Task: estimate the r2SCAN+rVV10 with HSE06 band edges result for an O self-interstitial in hexagonal Ge₃Sb₂O₉ [P6₃/m, No. 176] (remark: further charges may be stable).
Answer: (2-/-) thermodynamic transition level above the valence band edge 1.82 eV and (2-/-) thermodynamic transition level below the conduction band edge 2.65 eV

Q: What does HSE06 give for a P-site vacancy in cubic ordered In₀.₇₅Al₀.₂₅P [P-43m, No. 215] (remark: further charges may be stable)?
A: The (+/3+) thermodynamic transition level above the valence band edge is 0.33 eV, the (+/3+) thermodynamic transition level below the conduction band edge is 1.67 eV, the (-/+) thermodynamic transition level above the valence band edge is 1.31 eV and the (-/+) thermodynamic transition level below the conduction band edge is 0.69 eV.